HSEsol run on ordered MgS0.2Te0.8 (I-4m2), (100) surface plane, t_film = 9.0 Å (remark: doubtful: the cells may differ in a second way, such as a distortion that only some of them made, so their differences needn't come from the stated change) finished: electron affinity (EA) = 3.14 eV
r2SCAN run on Al4CO4 (Cmc2_1), Ge-for-C substitution, 1 of 6 replaced finished: ΔE_sub = 2.95 eV
HSE06 run on CaSn2Bi2 (Cmcm) finished: average DOS within approximately ±0.4 eV of the Fermi level = 0.332 states/eV per atom
HSE06 run on alpha-PbCl2-type MnF2 (remark: not the ground state) finished: net magnetization = 1.67 μB per atom
LDA run on Mg2Al4Si5O18 (Cccm), neutral Al vacancy (site 2 of 2), 58-atom cell finished: total magnetization of the cell = 2.998 Bohr magnetons, maximum site-projected spin moment = 0.642 Bohr magnetons
PBEsol run on CaIrAu (Imma) finished: Debye temperature (elastic) = 261.6 K
HSE12 run on Cu2InAlSe4 (I-42m), (100) surface, 11.3 Å film finished: ionization potential = 5.37 eV
HISS run on MoCo2Al (P4/mmm), (110) surface plane, t_film = 5.7 Å finished: average DOS within approximately ±0.2 eV of the Fermi level = 0.460 states/eV per atom
r2SCAN+D3(BJ)+SOC run on La4YIn5 (P4/mmm), (110) surface, 5.4 Å film (remark: doubtful: it includes the strain energy of another functional's geometry) finished: surface energy per unit area = 0.97 J m⁻²
MS1 run on YCuS2 (P3m1), (11-20) surface plane, t_film = 3.9 Å finished: ionization potential = 4.84 eV
WC run on RbMgSb (P4/nmm), (100) surface, 17.0 Å film finished: calculated minimum direct band gap = 0.811 eV
LDA run on ordered ZnSe0.25Te0.25S0.5 (Cm) finished: me* = 0.14 m_e